Relaxed structures from a DFT study of these cases:
- RuO4 adsorbed on a full inhibitor layer of octylphosphonic acid (bound by OctPO3H2 → PC8H18O3* + ½ H2; 5.4 per nm²) on bare Cu(111)
- the reaction [C8H17O3P]H* + RuO4 → [C8H17O3P]ORuO2(OH)* at a full inhibitor layer of octylphosphonic acid (bound by OctPO3H2 → PC8H18O3* + ½ H2; 5.4 per nm²) on bare Cu(111)
- the reaction RuO4 → RuO3* + O* at a full inhibitor layer of octylphosphonic acid (bound by OctPO3H2 → PC8H18O3* + ½ H2; 5.4 per nm²) on bare Cu(111)
- RuO4 adsorbed on a full inhibitor layer of octylphosphonic acid (bound by OctPO3H2 → PC8H18O3* + ½ H2; 5.4 per nm²), less one molecule per cell, on bare Cu(111)
- the reaction [C8H17O3P]H* + RuO4 → [C8H17O3P]RuO3(OH)* at a full inhibitor layer of octylphosphonic acid (bound by OctPO3H2 → PC8H18O3* + ½ H2; 5.4 per nm²), less one molecule per cell, on bare Cu(111)
- the reaction RuO4 → RuO4* (between the inhibitors) at a full inhibitor layer of octylphosphonic acid (bound by OctPO3H2 → PC8H18O3* + ½ H2; 5.4 per nm²), less one molecule per cell, on bare Cu(111)

They can include metastable forms and reference structures, such as a clean host or a free molecule. Learned potentials proposed many of the starting structures, and made any amorphous part.

A slab (C64Cu108H144O28P8Ru), relaxed in r2SCAN+rVV10 with the first 54 atoms held:
353
Lattice="13.0813 0 0 -6.5407 11.3288 0 0 0 35" pbc="T T F"
Cu 2.907 0 6
Cu 7.267 0 6
Cu 11.628 0 6
Cu 0.727 1.259 6
Cu 5.087 1.259 6
Cu 9.448 1.259 6
Cu -1.454 2.518 6
Cu 2.907 2.518 6
Cu 7.267 2.518 6
Cu 0.727 3.776 6
Cu 5.087 3.776 6
Cu 9.448 3.776 6
Cu -1.454 5.035 6
Cu 2.907 5.035 6
Cu 7.267 5.035 6
Cu -3.634 6.294 6
Cu 0.727 6.294 6
Cu 5.087 6.294 6
Cu -1.454 7.553 6
Cu 2.907 7.553 6
Cu 7.267 7.553 6
Cu -3.634 8.811 6
Cu 0.727 8.811 6
Cu 5.087 8.811 6
Cu -5.814 10.07 6
Cu -1.453 10.07 6
Cu 2.907 10.07 6
Cu 1.454 0 8.055
Cu 5.814 0 8.055
Cu 10.174 0 8.055
Cu -0.727 1.259 8.055
Cu 3.634 1.259 8.055
Cu 7.994 1.259 8.055
Cu 1.454 2.518 8.055
Cu 5.814 2.518 8.055
Cu 10.174 2.518 8.055
Cu -0.727 3.776 8.055
Cu 3.634 3.776 8.055
Cu 7.994 3.776 8.055
Cu -2.907 5.035 8.055
Cu 1.454 5.035 8.055
Cu 5.814 5.035 8.055
Cu -0.727 6.294 8.055
Cu 3.634 6.294 8.055
Cu 7.994 6.294 8.055
Cu -2.907 7.553 8.055
Cu 1.454 7.553 8.055
Cu 5.814 7.553 8.055
Cu -5.087 8.811 8.055
Cu -0.727 8.811 8.055
Cu 3.634 8.811 8.055
Cu -2.907 10.07 8.055
Cu 1.454 10.07 8.055
Cu 5.814 10.07 8.055
Cu 4.377 0 10.039
Cu -2.169 8.707 10.005
Cu -4.396 10.049 10.044
Cu 0.07 10.047 10.036
Cu 13.052 0.002 10.077
Cu 2.178 1.29 10.094
Cu 6.535 1.252 10.109
Cu 10.877 1.269 10.149
Cu -0.021 2.533 10.113
Cu 4.363 2.527 10.091
Cu 8.687 2.475 10.124
Cu 2.168 3.805 10.142
Cu 10.887 3.764 10.098
Cu -0.024 5.019 10.12
Cu 8.687 5.024 10.111
Cu -2.204 6.243 10.131
Cu 2.168 6.27 10.133
Cu 4.357 7.536 10.062
Cu 8.686 7.501 10.135
Cu 0.012 7.557 10.117
Cu 2.192 8.818 10.141
Cu 6.552 8.779 10.105
Cu 4.351 10.077 10.097
Cu 8.744 0.001 10.181
Cu 6.531 3.769 10.173
Cu 4.344 5.041 10.156
Cu 6.536 6.277 10.182
O -3.352 10.768 11.627
Cu -1.341 9.925 11.876
Cu 9.389 3.753 12.044
Cu 5.081 8.813 12.026
Cu 11.646 0.022 12.121
Cu 0.719 1.299 12.052
Cu 5.028 1.291 12.104
Cu 2.879 2.553 12.099
Cu 0.73 6.254 12.112
Cu -1.453 7.465 12.122
Cu 2.932 7.549 12.087
Cu -3.663 8.733 12.054
Cu 7.211 10.065 12.071
Cu 0.739 11.263 12.133
Cu 7.219 2.489 12.208
Cu 11.58 2.526 12.167
Cu 0.738 3.769 12.189
Cu 5.068 3.794 12.167
Cu -1.506 4.974 12.182
Cu 9.415 6.248 12.219
Cu 5.1 6.333 12.162
Cu 0.81 8.748 12.249
Cu 2.941 10.052 12.232
Cu 9.409 1.265 12.285
Cu 7.245 5.016 12.256
Cu 2.898 5.105 12.308
Cu 7.261 7.573 12.331
Cu 2.81 0.385 13.196
O -0.85 11.248 13.322
O -2.152 8.837 13.364
O 3.863 3.217 13.767
O -0.565 6.377 13.765
O -5.063 10.262 13.838
O -1.665 3.34 14.039
O 4.825 7.163 14.026
O 11.767 0.035 14.082
O 6.932 2.132 14.159
O 0.804 3.785 14.16
O 0.713 8.482 14.246
O 9.326 1.483 14.309
O 7.393 5.005 14.275
O -3.497 6.283 14.275
O 3.128 9.945 14.258
O 2.98 5.568 14.367
O 7.268 7.98 14.445
Ru -1.94 10.266 14.571
H -0.567 1.079 14.805
O 2.609 1.311 14.8
H 5.236 8.465 14.81
H 1.688 10.538 14.788
P -0.395 3.26 14.922
H 10.12 3.719 14.854
P 0.089 7.248 14.874
H -3.435 7.83 14.875
P -5.093 9.206 14.944
P 7.977 1.371 14.994
H 5.702 2.1 14.967
H 6.096 5.054 14.964
P 4.195 6.199 15.04
P 4.364 10.466 14.977
P 3.563 2.46 15.082
P 8.652 5.369 15.071
H 1.823 5.94 15.067
O 1.068 11.183 15.219
O -3.624 8.697 15.344
O -0.173 1.797 15.409
O 5.227 9.25 15.436
O 9.425 4.074 15.494
O 5.232 5.134 15.51
O 4.946 2.025 15.648
O 1.1 6.37 15.66
H -1.604 8.503 15.973
H 2.068 3.963 16.166
H -1.316 5 16.171
C -1.043 7.613 16.217
O -2.024 10.711 16.16
H -1.777 6.804 16.253
H 3.051 7.845 16.309
H -6.182 10.857 16.262
H 10.134 0.892 16.367
H 7.458 6.864 16.414
C 2.883 3.323 16.489
C -0.694 4.152 16.456
C -5.404 10.125 16.453
H -4.472 10.698 16.543
C 4.156 11.31 16.546
H 7.247 2.936 16.574
C 3.792 7.081 16.562
C 7.78 1.993 16.685
C 8.203 6.104 16.654
H 11.705 0.323 16.795
H 0.249 4.578 16.795
H 4.72 7.608 16.797
H 3.689 3.949 16.862
H 9.096 6.637 16.998
H 6.138 0.638 17.104
H 8.751 2.251 17.109
H 10.799 2.906 17.24
H 1.557 1.794 17.251
H 6.775 4.684 17.433
H 0.32 8.634 17.548
H 2.601 10.132 17.481
C 6.993 1.066 17.623
C 2.432 2.353 17.593
C -1.363 3.381 17.591
H 2.435 5.762 17.609
C -0.422 7.827 17.595
H 6.498 8.756 17.609
C 7.419 9.337 17.722
C 3.6 10.517 17.718
H 3.22 1.616 17.791
C 7.677 5.203 17.77
C 3.367 6.296 17.799
H 7.618 0.223 17.927
H -0.703 2.577 17.932
H 0.107 6.926 17.923
H -4.852 8.622 17.893
H 4.234 9.648 17.912
H 8.416 4.437 18.022
H 4.13 5.548 18.039
H -1.961 9.153 18.303
H -2.363 5.109 18.387
H 5.827 2.623 18.512
H -2.332 7.451 18.494
H 1.401 3.925 18.633
C -1.523 8.189 18.588
H 9.495 0.97 18.733
C -1.685 4.322 18.747
H 6.592 6.784 18.741
H 6.585 11.053 18.709
C 6.501 1.823 18.846
H 2.462 8 18.755
C 2.119 3.129 18.868
C -5.789 10.245 18.936
C 10.078 0.071 18.96
C 7.33 6.02 19.01
C 3.174 7.206 19.007
H -0.767 4.84 19.058
H -4.825 10.735 19.127
H 11.087 0.429 19.201
H 3.027 3.645 19.203
H 4.122 7.709 19.244
H 7.343 2.325 19.342
H 8.221 6.57 19.347
H 4.913 0.466 19.386
H 0.645 1.798 19.714
H 9.828 3.163 19.667
H 5.883 4.654 19.828
C 5.774 0.952 19.864
H 5.876 8.999 19.95
H 1.974 10.262 19.891
C 1.563 2.31 20.026
C 10.775 3.638 19.957
H 1.726 5.963 19.985
C -1.085 8.226 20.043
H 6.438 0.14 20.193
C 6.781 5.189 20.162
C 2.674 6.457 20.233
H -0.296 8.978 20.18
C 6.826 9.501 20.176
C 2.936 10.714 20.173
H 2.274 1.519 20.3
H 11.43 2.823 20.292
H -0.64 7.259 20.316
H 7.508 4.414 20.437
H 7.539 8.702 20.414
H 3.376 5.65 20.483
H 3.578 9.883 20.486
H 4.63 2.544 20.75
H -3.075 7.836 20.744
H 9.864 5.406 20.781
H -2.636 9.534 20.761
H 0.6 4 20.937
H 8.619 1.166 21.012
C -2.252 8.527 20.974
C 5.321 1.755 21.077
C -2.555 4.597 21.115
H 5.73 6.811 21.108
H 5.973 11.224 21.131
C 1.275 3.188 21.239
H 1.813 8.181 21.187
C 9.255 0.334 21.342
H -1.607 5.081 21.391
C 6.443 6.026 21.388
C 6.639 10.391 21.392
H 6.191 2.281 21.494
H 2.205 3.681 21.55
C 2.467 7.342 21.454
H 10.212 0.787 21.636
H 7.346 6.551 21.728
H 3.426 7.789 21.749
H -5.482 10.848 21.662
H 3.755 0.458 21.802
H -0.285 2.006 22.141
H 8.968 3.465 22.083
C 4.663 0.944 22.184
H 4.941 4.723 22.21
H 1.144 10.498 22.231
C 9.926 3.932 22.347
H 0.9 6.173 22.338
H 5.112 9.192 22.314
C 0.669 2.463 22.432
H 5.335 0.131 22.491
C 5.865 5.216 22.54
C -1.918 8.412 22.453
C 2.076 10.99 22.547
C 1.864 6.602 22.639
C 6.068 9.654 22.595
H 1.321 1.633 22.73
H 10.578 3.112 22.674
H -1.55 7.398 22.664
H -1.091 9.091 22.701
H 6.558 4.404 22.801
H 2.503 5.749 22.902
H 6.733 8.825 22.867
H 2.73 10.186 22.908
H 3.657 2.616 23.08
H -3.95 8.076 23.06
H 9.086 5.732 23.163
H -3.437 9.746 23.172
H 7.673 1.43 23.313
H -0.181 4.229 23.305
C 4.314 1.797 23.398
C -3.108 8.717 23.353
H 11.737 0.053 23.522
C 9.714 4.9 23.504
H 4.915 6.884 23.502
C 0.446 3.387 23.622
H 1.064 8.355 23.581
C 8.312 0.62 23.688
H 5.228 2.276 23.768
H -2.403 5.343 23.779
C 5.575 6.054 23.778
C 5.853 10.55 23.805
H 1.406 3.827 23.916
C 1.66 7.481 23.865
H 9.242 1.098 24.018
H 6.509 6.515 24.125
H -6.272 11.007 24.087
H 2.719 0.559 24.199
H 2.632 7.871 24.192
C 3.653 1.022 24.528
H 8.112 3.812 24.483
H -1.16 2.273 24.565
H 4.006 4.795 24.589
H 0.155 10.797 24.559
C 9.083 4.252 24.729
H 0 6.383 24.722
H 4.286 9.389 24.749
C -0.19 2.705 24.825
C -2.805 8.52 24.831
H 4.304 0.223 24.89
C 4.945 5.255 24.91
C 1.094 11.266 24.868
C 0.983 6.758 25.02
H -2.565 7.476 25.044
C 5.262 9.815 24.998
H 9.715 3.451 25.119
H -1.943 9.12 25.137
H 0.44 1.894 25.197
H 5.607 4.45 25.241
H 5.908 8.991 25.311
H 1.73 10.48 25.284
H 3.42 1.672 25.375
H 1.575 5.901 25.351
H 8.927 4.976 25.531
H -3.65 8.807 25.461
H -0.347 3.411 25.644
H 7.406 0.644 25.669
H 4.728 5.886 25.775
H 0.84 7.418 25.878
H 5.126 10.479 25.854

A slab (C64Cu108H144O28P8Ru), relaxed in r2SCAN+rVV10 with the first 54 atoms held:
353
Lattice="13.0813 0 0 -6.5407 11.3288 0 0 0 35" pbc="T T F"
Cu 2.907 0 6
Cu 7.267 0 6
Cu 11.628 0 6
Cu 0.727 1.259 6
Cu 5.087 1.259 6
Cu 9.448 1.259 6
Cu -1.454 2.518 6
Cu 2.907 2.518 6
Cu 7.267 2.518 6
Cu 0.727 3.776 6
Cu 5.087 3.776 6
Cu 9.448 3.776 6
Cu -1.454 5.035 6
Cu 2.907 5.035 6
Cu 7.267 5.035 6
Cu -3.634 6.294 6
Cu 0.727 6.294 6
Cu 5.087 6.294 6
Cu -1.454 7.553 6
Cu 2.907 7.553 6
Cu 7.267 7.553 6
Cu -3.634 8.811 6
Cu 0.727 8.811 6
Cu 5.087 8.811 6
Cu -5.814 10.07 6
Cu -1.453 10.07 6
Cu 2.907 10.07 6
Cu 1.454 0 8.055
Cu 5.814 0 8.055
Cu 10.174 0 8.055
Cu -0.727 1.259 8.055
Cu 3.634 1.259 8.055
Cu 7.994 1.259 8.055
Cu 1.454 2.518 8.055
Cu 5.814 2.518 8.055
Cu 10.174 2.518 8.055
Cu -0.727 3.776 8.055
Cu 3.634 3.776 8.055
Cu 7.994 3.776 8.055
Cu -2.907 5.035 8.055
Cu 1.454 5.035 8.055
Cu 5.814 5.035 8.055
Cu -0.727 6.294 8.055
Cu 3.634 6.294 8.055
Cu 7.994 6.294 8.055
Cu -2.907 7.553 8.055
Cu 1.454 7.553 8.055
Cu 5.814 7.553 8.055
Cu -5.087 8.811 8.055
Cu -0.727 8.811 8.055
Cu 3.634 8.811 8.055
Cu -2.907 10.07 8.055
Cu 1.454 10.07 8.055
Cu 5.814 10.07 8.055
Cu 4.379 0.002 10.045
Cu -2.169 8.718 10.031
Cu -4.395 10.043 10.048
Cu 2.166 1.285 10.111
Cu 6.533 1.256 10.111
Cu -0.03 2.528 10.099
Cu 4.355 2.519 10.097
Cu 8.693 2.465 10.134
Cu 2.177 3.788 10.137
Cu 6.564 3.764 10.137
Cu 10.888 3.757 10.093
Cu -0.018 5.016 10.094
Cu 8.7 5.029 10.107
Cu 4.347 5.05 10.119
Cu -2.205 6.257 10.12
Cu 2.169 6.268 10.113
Cu -0.004 7.543 10.105
Cu 4.365 7.535 10.063
Cu 2.183 8.811 10.118
Cu 6.557 8.786 10.103
Cu 0.036 10.043 10.051
Cu 4.342 10.073 10.096
Cu 6.503 11.323 10.095
Cu 10.879 1.254 10.17
Cu 6.541 6.279 10.18
Cu 8.694 7.51 10.152
Cu 2.199 11.319 10.172
O -3.316 10.688 11.62
Cu 9.406 3.75 12.044
Cu 5.084 8.807 12.015
Cu -1.375 9.935 11.962
Cu 0.666 1.304 12.054
Cu 5.046 1.327 12.133
Cu 0.73 3.771 12.132
Cu 5.087 3.808 12.078
Cu -1.495 4.991 12.122
Cu 0.762 6.269 12.083
Cu -1.48 7.508 12.139
Cu 2.922 7.54 12.069
Cu -3.66 8.73 12.119
Cu 7.225 10.094 12.097
Cu 0.74 11.269 12.11
Cu 7.221 2.499 12.24
Cu 11.556 2.526 12.179
Cu 2.929 2.617 12.152
Cu 7.268 5.016 12.227
Cu 5.091 6.326 12.158
Cu 9.429 6.253 12.217
Cu 0.774 8.745 12.182
Cu 2.909 10.014 12.221
Cu 5.071 11.31 12.177
Cu 9.408 1.244 12.29
Cu 2.918 5.067 12.253
Cu 7.25 7.58 12.299
Cu 2.768 0.449 13.073
O -0.803 11.25 13.348
O -2.224 8.839 13.546
O -0.516 6.296 13.701
O -4.961 10.258 13.857
O -1.632 3.057 14.148
O 0.803 3.726 14.073
O 4.89 6.725 14.106
O 3.139 2.05 14.171
O 6.966 2.144 14.243
O 7.529 4.885 14.24
O 5.171 10.975 14.169
O 9.362 1.404 14.319
O 2.963 5.123 14.344
O -3.446 6.241 14.269
O 7.168 8.02 14.304
O 2.97 9.744 14.267
O 0.26 8.608 14.384
H 12.568 0.742 14.66
Ru -1.291 9.991 14.735
P -0.256 2.961 14.818
H 6.224 4.589 14.763
H 1.732 10.504 14.785
O 0.166 1.45 14.939
H 10.245 3.63 14.921
P 4.276 5.606 14.948
H 1.881 5.908 14.896
P -0.007 7.154 14.872
H -3.534 7.748 14.934
H 5.069 8.059 14.863
P -5.129 9.161 14.921
P 8.021 1.34 15.016
O 5.248 4.399 15.033
P 4.241 10.112 15.029
H 5.755 2.103 15.111
P 8.748 5.293 15.069
O -2.862 11.215 15.241
O 1.071 11.154 15.178
P 3.689 1.404 15.449
O 1.297 6.559 15.452
O -3.795 8.537 15.484
O 4.96 8.822 15.514
O 9.574 4.054 15.553
O 5.081 1.922 15.862
H -1.644 6.107 16.194
H -1.919 7.817 16.152
H 6.665 10.689 16.248
H 7.473 6.777 16.347
C -1.14 7.073 16.265
H -0.745 4.621 16.356
O -1.029 9.865 16.406
C -5.595 10.009 16.436
H 9.883 0.439 16.492
C -0.352 3.614 16.482
H 3.464 7.191 16.465
H 1.658 1.474 16.613
C 8.211 6.023 16.626
C 4.048 6.279 16.601
H -4.701 10.627 16.567
C 4.005 10.918 16.617
C 7.921 1.888 16.744
H 7.357 2.818 16.71
H 2.558 2.978 16.662
C 2.647 1.895 16.801
H 0.67 3.74 16.845
H 11.52 0.024 16.86
H 5.049 6.602 16.914
H 10.928 2.57 17.047
H 9.077 6.564 17.02
H 8.915 2.16 17.105
H 6.289 0.57 17.278
H 6.738 4.61 17.35
H 2.412 5.111 17.373
C -1.199 2.857 17.497
H 0.295 8.069 17.528
C -0.447 7.269 17.614
H 6.35 8.6 17.593
H 2.544 9.641 17.57
C 7.229 0.911 17.704
C 7.65 5.101 17.709
C 3.406 5.437 17.697
C 7.274 9.177 17.688
H 7.83 0.009 17.829
H -0.695 1.929 17.788
H 8.093 8.463 17.798
C 3.55 10.03 17.772
H 8.37 4.311 17.938
H 3.999 4.536 17.897
H 0.105 6.361 17.885
H 4.207 9.161 17.858
C 3.112 1.585 18.218
H 3.293 0.51 18.332
H 4.066 2.083 18.419
H -1.983 4.631 18.398
H -1.946 8.567 18.425
C -1.455 3.725 18.723
H 2.697 7.185 18.716
C -1.423 7.649 18.722
H 6.636 6.687 18.757
H -2.186 6.869 18.84
H 6.522 10.879 18.775
H 6.331 2.452 18.884
C 7.213 10.043 18.941
H 9.522 0.409 18.95
H 1.103 1.548 18.952
C 6.958 1.566 19.048
H 1.856 3.124 19.019
C 7.332 5.873 18.985
C 3.268 6.281 18.965
H -0.494 4.065 19.132
H -4.885 10.495 19.117
C 3.561 10.818 19.075
C 2.042 2.057 19.194
H 8.249 6.358 19.346
H 4.264 6.628 19.274
H 4.585 11.145 19.289
H 9.862 2.714 19.422
H 7.892 1.947 19.484
H 5.324 0.301 19.659
H 5.805 4.562 19.749
C 10.825 3.051 19.825
H 1.583 5.271 19.835
H 0.176 8.526 19.822
C -0.685 7.879 20.035
H 5.811 8.787 19.966
H 2.02 9.667 20.021
C 6.274 0.663 20.069
C 6.744 5.014 20.096
C 2.593 5.583 20.136
H 11.345 2.146 20.164
C 6.778 9.266 20.173
H 0.344 11.098 20.247
H 7.419 4.178 20.315
C 3.017 10.052 20.268
H 3.135 4.661 20.386
H -0.269 6.926 20.39
H 7.485 8.449 20.356
H 3.637 9.169 20.463
C 2.336 1.842 20.668
H 10.034 4.863 20.663
H 2.551 0.781 20.85
H -1.927 9.466 20.785
H -3.353 7.447 20.888
H 3.242 2.389 20.959
C 10.586 3.978 21.008
H 5.833 6.656 21.146
H 1.99 7.405 21.101
C -1.506 8.519 21.147
H 0.267 1.739 21.22
H 5.436 2.295 21.177
H 6.011 10.976 21.23
H 8.884 0.484 21.293
H 0.954 3.344 21.334
C 6.03 1.396 21.382
H -1.526 4.35 21.37
C 6.481 5.801 21.373
C 2.491 6.469 21.372
C 6.658 10.112 21.431
C 1.165 2.286 21.533
C 2.926 10.912 21.52
H 7.427 6.233 21.728
H 3.501 6.752 21.7
C -2.628 7.641 21.686
H -5.441 10.526 21.689
H 6.99 1.765 21.769
H 8.853 2.992 21.823
H 3.926 11.266 21.798
H -2.214 6.666 21.969
H -0.83 8.783 21.968
H 4.392 0.191 22.1
H 4.883 4.586 22.147
C 9.838 3.335 22.167
H 0.74 5.532 22.198
H 5.104 8.961 22.367
H 1.309 9.812 22.398
C 5.344 0.587 22.474
H 10.373 2.434 22.491
C 5.851 4.979 22.488
C 1.746 5.824 22.532
C 6.106 9.334 22.617
H 6.474 4.101 22.696
H -3.681 9.257 22.65
C 2.296 10.189 22.699
H -0.587 11.041 22.729
H 2.249 4.892 22.82
H 6.723 8.445 22.785
C -3.349 8.24 22.893
H 2.889 9.3 22.946
C 1.37 2.082 23.025
H 9.078 5.146 23.043
H -4.259 7.663 23.09
H 1.591 1.025 23.22
H 4.499 2.297 23.449
H 2.255 2.639 23.358
C 9.657 4.27 23.357
H -0.717 1.963 23.504
H 5.064 6.675 23.543
H 1.088 7.646 23.452
H 8.107 0.627 23.674
C 5.083 1.413 23.727
H -0.039 3.568 23.66
H -2.441 4.65 23.663
C 1.617 6.734 23.746
H 5.448 11.054 23.723
C 5.647 5.776 23.77
C 0.167 2.509 23.852
C 6.036 10.146 23.902
C 2.144 11.062 23.937
H -1.591 8.853 24.026
H 6.037 1.797 24.11
H 6.621 6.133 24.127
H 2.618 7.053 24.064
H 9.672 0.094 24.25
C -2.498 8.259 24.157
H -6.036 10.485 24.165
H 7.993 3.216 24.264
H -2.195 7.245 24.431
H 3.423 0.226 24.459
C 8.979 3.599 24.542
H 3.975 4.63 24.54
H -0.116 5.775 24.628
C 4.364 0.645 24.826
H 4.433 9.013 24.822
H 0.488 9.958 24.795
H 9.568 2.751 24.901
C 4.955 4.986 24.872
C 0.894 6.081 24.915
H -3.046 8.686 25
C 5.438 9.368 25.066
C 1.472 10.333 25.092
H 5.541 4.11 25.159
H -1.568 11.144 25.191
C 0.357 2.28 25.344
H 1.424 5.188 25.257
H 6.046 8.491 25.304
H 8.843 4.291 25.376
H 2.064 9.472 25.412
H 0.496 1.217 25.561
H 4.13 1.288 25.678
H 1.243 2.805 25.71
H 4.801 5.595 25.766
H 0.804 6.764 25.762
H -0.501 2.631 25.921
H 5.365 9.98 25.967
H 1.333 10.984 25.957
